ωB97M-V/SMD//B3LYP-D4 run on first transition state in the aqueous cleavage of the Si-N bond of Si(OSiH3)2(NH2)-NHSiH3 (a cluster model of silicon oxynitride) by F⁻ with NH4⁺, 3 further explicit waters, etchant at 1 mol/L, its parts already together, associative path; at this point: Si-F forms finished: Wiberg bond order between the central Si and the leaving N = 0.78, IAO partial charge of the central Si = 1.82 e, IAO-derived partial atomic charge on the N being displaced = -1.19 e, Wiberg index of the developing Si···F bond = 0.14